- Cl at the Σ9 (221)[1-10] symmetric tilt grain boundary in fcc Ir, one solute atom per 0.89 nm²: DFT (PBEsol) (remark: the same calculation in r2SCAN missed its lab check) segregation energy at the most stable site, relative to a substitutional site in bulk Ir (negative = favorable segregation) -1.79 eV
- thorium at the coincidence-lattice interface of iridium (111) with the titanium-terminated (111) face of TiN, interfacial solute density of one atom per 1.02 nm², 16:13 surface cells in coincidence at 13.9°, TiN side strained by 0.8% and 0.8%: DFT (PBEsol) (remark: not checked against measurements; an idealized interface, with no sites tried inside the TiN) segregation energy at the most stable site, relative to a substitutional site in bulk Ir (negative = favorable segregation) -0.71 eV